DFT results

When Fm-3m Pt(110) on I-42d AgGaS2(101) is calculated with r2SCAN+rVV10 (remark: this method failed a lab check: work of separation), the work of separation is 2.06 J/m².
We ran r2SCAN+rVV10 on P21/m MoTe2(001) on P2/c LuTaO4(11-1) (remark: this method failed a lab check: work of separation) and found that its work of separation is 0.44 J/m².
When the interface of AlAs$_{1-x}$P$_{x}$ (x = 0.8125) with Al$_{0.0625}$Ga$_{0.9375}$P$_{0.875}$Sb$_{0.125}$ on GaAs(001) is calculated with HSE06 + spin-orbit coupling, the electron barrier from the first layer into the second is 0.399 eV, the hole barrier from the first layer into the second is -0.740 eV, the calculated first layer's gap is 1.854 eV and the calculated second layer's gap is 1.514 eV.
We ran r2SCAN+rVV10 with HSE06 band edges on Pnma magnesium tetraboride (100) contacted by Fm$\bar{3}$m indium monotelluride (111) (remark: this method failed a lab check: a barrier's change between two metals on one substrate) and found that its electron barrier is 1.34 eV and its hole barrier is -0.67 eV.